According to LAK ΔSCF on r²SCAN geometries, an In atom (with a share of the trapped electrons; neighbours O at 2.16, 2.17, 2.20 and 2.25 Å; H at 2.32 Å; nearest metal In at 2.88 Å; 2.04 Å from the defect) at an O vacancy holding one H (charge -1; as H on metal; the missing O was bonded to 2 In, 1 Ga and 1 Zn; nearest metals Zn at 1.9 Å, In at 2.0 Å, In at 2.5 Å, Ga at 2.6 Å and Zn at 3.2 Å) in a-InGaZnO (In:Ga:Zn = 2:1:2) (remark: not checked against measurements; a learned potential made the glass; metals trap two of the electrons, and in HSE06 such forms are almost never as stable as charge +1; without the cell's charged background, about 0.2 eV higher per unit of positive charge) has an In 3d core-level binding energy shift relative to the In average in the defect-free film of -0.04 eV.
According to one-shot HSE06 on r²SCAN+rVV10 orbitals and geometries, a polar o-phase (Pca21) ZrO<sub>2</sub> (101) film with 8 layers of metal ions and vacuum on both sides (polar axis c, at +3% biaxial strain, with 1 × (OH⁻ added on the positive face and H⁺ added on the negative face) per 39 Å² cell) (remark: not checked against measurements; sensitive to the arrangement of H; the k-mesh can miss a band edge) has an ionization energy at the positive polar face of 7.79 eV, an ionisation energy at the polarisation's negative face of 6.23 eV, an electron affinity of the positive polar surface of 3.11 eV, a χ (P⁻ surface) of 1.55 eV and a calculated band-gap energy (counting any surface states) of 4.68 eV.
According to RPBE//r²SCAN+rVV10, the etch step *NH + HCl(g) → Cl (on 1 Ga) + *NH-H (HCl splitting its H-Cl bond) on GaN(10-10) surface with one terminal Ga-F bond per top-layer Ga and one terminal N-H bond per top-layer N (0.99 nm² cell) (remark: not checked against measurements) has an E(TS) − E(adsorbed reactants) of 2.19 eV, a TS energy relative to isolated reactants of 2.15 eV and a reverse barrier height of 0.47 eV.
At the B2GP-PLYP-D3(BJ)//ωB97X-D3(BJ) level, the gas-phase ion-pair formation e⁻ + InCl2(NiPr2) → InCl(NiPr2)⁺ + Cl⁻ + e⁻ (remark: not checked against measurements) shows a thermochemical reaction threshold ΔE(0 K) of 6.88 eV.
According to HSE06-D3(BJ)//r²SCAN+rVV10, the reaction O-H* + HfCp(OMe)3 → O-Hf(C5H5)(OMe)2* + MeOH (HfCp(OMe)3 = (cyclopentadienyl)trimethoxohafnium) on methyl-functionalized amorphous SiO<sub>2</sub> (model of SiOCH) with 2.8 Si-CH<sub>3</sub>/nm² and 1.4 OH/nm² (1.45 nm² cell) (remark: not checked against measurements; one patch of a glass that a learned potential made; the slab may have a lower form) has an energy change of reaction from isolated reactants to adsorbed products of -1.37 eV, a ΔE<sub>r</sub> for non-interacting reactants going to non-interacting products of -0.96 eV and a byproduct desorption energy, E<sub>des</sub> of 0.41 eV.
According to r²SCAN+rVV10 on r²SCAN geometries, interstitial Sc in amorphous InGaZnO<sub>4</sub> (Fermi level at mid-gap) (remark: not checked against measurements; a learned potential made the glass) has a preferred charge state of 3 e.
At the r²SCAN+SOC + Boltzmann transport with a constant mean free path level, Y<sub>4</sub>PtGa<sub>12</sub> (Im-3m) (r2SCAN structure) (remark: the same calculation in r2SCAN missed its lab check) shows an apparent charge-carrier density from the modulus of the mean Hall constant at 295 K of 2.24 ×10²² cm⁻³ and a Hall mobility at 295 K divided by the mean free path in nm of 1.00 cm²/(V s).
At the PBEsol on rescaled r²SCAN geometries level, a free-standing 3.13 nm thick (100) film of RuAl (Pm-3m) (21 atomic layers, both faces Al-terminated, 300 K, current along [010]) (remark: not checked against measurements) shows a ballistic conductance per width G/W at -0.2 eV relative to the Fermi level of 52.7 G₀/nm, a ballistic conductance per width G/W at -0.1 eV relative to the Fermi level of 49.1 G₀/nm, a ballistic conductance per width G/W at +0.1 eV relative to the Fermi level of 39.9 G₀/nm and a ballistic conductance per width G/W at +0.2 eV relative to the Fermi level of 34.6 G₀/nm.
At the LDA on r²SCAN+rVV10 geometries level, a shorted capacitor of polar (Pca21) ZrO2 (001) between Pt(111) electrodes (8 cation planes thick, fcc Pt strained to fit the film, abrupt single-domain model, polarization counted from cubic fluorite) (remark: not checked against measurements; the electrode is strained by up to 5.3%; an electrode reconstructed) shows an out-of-plane electric field in the film (negative when opposite to the polarization) of 0.5 MV/cm.
According to PBEsol ΔSCF on r²SCAN+rVV10 geometries, a C atom (bonded to H and 2 C; one of 2 alike) of gaseous bis(acetylacetonato)tin (Sn(acac)2) (isolated molecule) has a binding energy E<sub>b</sub> of the carbon 1s level with respect to the vacuum level on a scale anchored to one measured peak of 289.65 eV and a C 1s XPS peak shift in binding energy, referenced to C with 4 bonded H neighbours in CH<sub>4</sub> vapour of -1.19 eV.
According to a collision-limit estimate on ωB97M-V//PBE0-D3(BJ), the gas-phase reaction SeMeF → SeMe + F (remark: not checked against measurements) has a log10 of the upper-bound first-order rate constant (s⁻¹) in the high-pressure limit at 200 °C of -20.8, a log10 of the upper-bound first-order rate constant (s⁻¹) in the high-pressure limit at 300 °C of -14.4 and a log10 of the upper-bound first-order rate constant (s⁻¹) in the high-pressure limit at 400 °C of -9.8.
According to HSE06 on r²SCAN+rVV10 geometries, zb-AlN:Gd with Gd on 4.17% of cation sites (stress-free, one quasi-random Al46Gd2N48 cell) (remark: this method missed its lab check; 4f levels left out) has a calculated band-gap energy (counting any defect levels) of 4.29 eV.
According to r²SCAN with half a core hole, an O atom (of a hydroxyl; neighbours Zn at 2.08 Å (which has 5 O), Zn at 2.15 Å (5 O), In at 2.32 Å (6 O); H at 0.966 Å; 0.97 Å from the defect) at interstitial H (charge +1; as a hydroxyl; nearest metals Zn at 2.5 Å, Zn at 2.5 Å, Zn at 2.5 Å, In at 2.6 Å and Zn at 3.1 Å) in amorphous In-Ga-Zn oxide (In:Ga:Zn = 1:3:6) (1 eV broadening, energy scale calibrated to ZnO's measured peak) (remark: such values missed their lab check; a learned potential made the glass) has a X-ray absorption onset E<sub>onset</sub> at the O K edge (0.25 Mb criterion) of 533.25 eV, an O K-edge absorption centroid position in the 528–548 eV window of 540.12 eV, an energy of the 1st of 3 peaks in the oxygen K-edge X-ray absorption spectrum of 535.5 eV, an O K-edge absorption peak energy (2nd of 3 peaks) of 539.2 eV and a position of the 3rd of 3 oxygen K-edge X-ray absorption peaks of 544.3 eV.
According to r²SCAN+rVV10, one HF molecule in amorphous SiOCN network in which 11% of the atoms are hydrogen (simulation cell Si<sub>40</sub>O<sub>40</sub>N<sub>18</sub>C<sub>10</sub>H<sub>14</sub>) (at one cell's lowest site, centred 2.18 Å from the nearest atom of the undisturbed glass, closest contact H to O 1.50 Å, at rest) (remark: the glass is a bond-switching model; for the intact gas, which may also react with the glass) has a molecular Bader charge of -0.06 e, a guest molecule bond length of 0.979 Å, a maximum displacement magnitude among the glass matrix atoms of 0.26 Å and a strain energy E<sub>strain</sub> of the host glass of 0.10 eV.
At the optB88-vdW//rev-vdW-DF2 level, the reaction SiClCH3* → SiCH3* + Cl* on Si-terminated TaSi2(10-12) (remark: the same calculation in rev-vdW-DF2 missed its lab check) shows an activation energy from the adsorbed reactant of 0.37 eV.
At the r²SCAN+rVV10 level, Pca2₁ Hf<sub>0.5</sub>Zr<sub>0.5</sub>O<sub>2</sub> with 6.25% Gd on cation sites, compensated by vacancies on 1.56% of O sites ((111) film at -1% biaxial strain, one quasi-random Hf15Zr15Gd2O63 cell, uniform polarization reversal through the tetragonal structure) (remark: this method missed its lab check; the tetragonal structure is distorted; real films switch at far lower fields) shows an E<sub>c</sub> (intrinsic, max. path slope, forward) of 10.3 MV/cm and a backward intrinsic coercive field (maximum-slope estimate from the switching path) of 8.3 MV/cm.
At the r²SCAN+rVV10 level, Ca:Hf<sub>0.5</sub>Zr<sub>0.5</sub>O<sub>2</sub> in the antipolar Pbca phase, 3.12 cation% Ca, with compensating V_O on 1.56% of O sites (stress-free, one quasi-random Zr16Hf15CaO63 cell) shows an effective coordination number around O of 3.4 and a d<sub>mean</sub>(O), bond length of 2.138 Å.
At the transition-state theory on HSE06-D3(BJ) on r²SCAN+rVV10 geometries level, a single Xe atom on freestanding graphene with one O-substituted nanopore (six-carbon ring removed, all 6 rim C atoms replaced) (remark: not checked against measurements; rough, by a factor of ten or more; no tunnelling) shows a log10 k (through-sheet barrier-crossing rate k in s⁻¹ per opening, from gas at 1 bar, 25 °C) of -17.5 and a log10 k (through-sheet barrier-crossing rate k in s⁻¹ per opening, from gas at 1 bar, 400 °C) of -4.6.
At the r²SCAN+rVV10 level, monoclinic P21/c HfO<sub>2</sub> with 3.12% cation-site Sr doping and 1.56% of O sites vacant for charge compensation (stress-free, one quasi-random Hf31SrO63 cell) shows a mass density ρ of 9.971 g/cm^3 and an effective phonon frequency of the polar modes of 339 cm^-1.
According to HSE06 on r²SCAN geometries, an O atom (bonded to 2 Ga and 1 Zn; 2.58 Å from the defect) at an O vacancy holding one H (charge -1; as H on metal; the missing O was bonded to 2 In and 1 Ga; nearest metals Ga at 1.6 Å, In at 2.1 Å, In at 2.7 Å, Ga at 3.5 Å and Ga at 3.6 Å) in amorphous InGaZnO<sub>4</sub> quenched at 270 K/ps (remark: such values missed their lab check; a learned potential made the glass; it may ionize in a larger cell; metals trap two of the electrons, and in HSE06 such forms are almost never as stable as charge +1) has a ¹⁷O quadrupole coupling C_Q (eQV_zz/h) of 5.73 MHz.
According to rev-vdW-DF2, Si<sub>2</sub>Cl<sub>6</sub> adsorbed on the Si-terminated CoSi<sub>2</sub>(111) surface pre-covered by 2.7 Co nm⁻² (1.12 nm² cell) has a shortest Cl–Co bond length between adsorbate and surface of 2.33 Å, a longest Cl–Si bond in the adsorbed species of 2.10 Å and a silicon–silicon bond length in the adsorbate of 2.37 Å.
At the r²SCAN+rVV10 level, the reaction SiMe3(NMe2) → SiC4H12N* + CH3* (SiMe3(NMe2) = (dimethylamino)trimethylsilane) on bare WC(0001), ending in W (0.88 nm² cell) shows a Bader partial charge on the reacting Si atom in the transition-state structure of 2.28 e, a Bader partial charge on the reacting C atom in the transition-state structure of -0.64 e and a Bader partial charge on the reacting H atom in the transition-state structure of -0.08 e.
At the rev-vdW-DF2 level, the surface step Al(CH<sub>3</sub>)<sub>3</sub>* + TaI<sub>5</sub>* → Al(CH<sub>3</sub>)<sub>3</sub>I* + TaI<sub>4</sub>* on the aluminum-terminated (110) face of Al<sub>3</sub>Ta (remark: this method puts whole depositions too far uphill) shows a reaction energy with each species adsorbed separately of -0.85 eV.
According to r²SCAN + T-matrix and Boltzmann transport, an In substitutional on Si (In<sub>Si</sub>) in zinc-blende GeSi (ordered model, charge -1, no free-carrier scattering, 1e20 defects/cm³) (remark: this method missed its lab check on dopants that give free carriers; the real, disordered material conducts heat much less well) has a 300 K lattice thermal conductivity with phonon MFPs boundary-limited to 20 nm of 8.00 W/m·K, a 300 K lattice thermal conductivity with phonon MFPs boundary-limited to 100 nm of 16.3 W/m·K and a 300 K lattice thermal conductivity with phonon MFPs boundary-limited to 1000 nm of 27.9 W/m·K.
According to DD-PBE0 on HSE06 geometries, a Hf substitutional on Al (Hf<sub>Al</sub>) in α-aluminum oxide (R-3c) (charge 0, spin 1/2, about C3 symmetry, nucleus: Al with 6 O at 1.86 to 2.00 Å, 2.78 Å from the atom with the most spin) (remark: the isotropic part lacks core polarization) has an isotropic hyperfine parameter a for ²⁷Al of -5.92 MHz and a ²⁷Al anisotropic hyperfine constant b (A∥ = a + 2b) of 1.09 MHz.
At the harmonic transition-state theory on rev-vdW-DF2 level, the CH<sub>3</sub>C(C)CHC(CH<sub>2</sub>)CH<sub>3</sub> + O → CH<sub>3</sub>C(C)CHC(CH)CH<sub>3</sub> + OH reaction with all species adsorbed on Ru(0001) (remark: this method missed its lab check on barriers) shows a log10 k<sub>fwd</sub> (s⁻¹ per site, unit coverages) at 200 °C of -1.6, a log10 k<sub>fwd</sub> (s⁻¹ per site, unit coverages) at 300 °C of 1.0, a log10 k<sub>fwd</sub> (s⁻¹ per site, unit coverages) at 400 °C of 2.9 and a log10 of the backward rate constant in site⁻¹ s⁻¹ at 300 °C and unit coverages of 2.2.
According to r²SCAN+rVV10, antipolar orthorhombic (Pbca) HfO2 with Mg on 3.12% of the cation sites and compensating vacancies on 1.56% of the O sites (clamped to the polar phase's (111) plane at 0% biaxial strain, in its own lowest orientation, one quasi-random Hf31MgO63 cell) has an average Bader charge of Mg of 1.77 e, an average Bader charge of Hf of 2.73 e and an average Bader charge of O of -1.37 e.
At the r²SCAN level, an N DB with two Si back bonds near the Si<sub>4</sub>O<sub>5</sub>N<sub>2</sub>/(001) Si interface (3.7 Å into the amorphous Si4O5N2 from interface 2, total charge 0, reaction: N-H + H′2 → N-H′ + HH′) (remark: one path at one site in one model; not checked against measurements) shows an initial state (IS) energy with the noninteracting neutral passivated defect and H<sub>2</sub> gas molecule as the reference of -0.03 eV, an energy at the top of the reaction barrier, taking the isolated uncharged passivated site plus H<sub>2</sub> in vacuum as zero of 3.24 eV and an energy of the reaction end point, taking the isolated charge-neutral passivated site plus H<sub>2</sub>(g) as zero of 0.11 eV.
According to RPBE, the jump of one solute Ta atom into a neighboring Au vacancy in Au (Fm-3m) (2.92 Å jump with fractional vector 0, 0.5, 0.5) (remark: not checked against measurements; may depend on the cell's size) has a migration energy E<sub>m</sub> of 1.29 eV.
According to RPBE//rev-vdW-DF2, the dissociation of adsorbed CH<sub>3</sub>N(CH<sub>3</sub>)CH<sub>2</sub>CH<sub>2</sub>NCH<sub>3</sub> into adsorbed CH<sub>3</sub>NCH<sub>2</sub>CHN(CH<sub>3</sub>)CH<sub>3</sub> and H on the Ni/Si-terminated NiSi(111) surface (remark: not checked against measurements) has a reaction energy with each species adsorbed separately of -0.30 eV.
At the ωB97X-D3(BJ) level, gaseous GeCl3(OPh) (name: trichloro(phenoxy)germane) shows a shortest Ge–Cl bond length (central atom to ligand) of 2.103 Å, a longest centre–ligand distance r<sub>max</sub>(Ge–Cl) of 2.114 Å, a germanium–oxygen distance of 1.752 Å, a smallest angle between two Ge–Cl bonds at the same Ge atom of 109 degrees, a largest Cl–Ge–Cl bond angle of 110 degrees and a smallest ∠(Cl–Ge–O) of 106 degrees.
At the RPBE//rev-vdW-DF2 level, the dissociation of adsorbed CH<sub>3</sub>C(O)CHCCH<sub>2</sub> into adsorbed CH<sub>3</sub>C(O)CHCCH and H on the Al/Ir-terminated IrAl(110) surface shows an activation energy from the adsorbed reactant of 0.64 eV and a transition-state energy relative to the gas-phase reactant of -0.93 eV.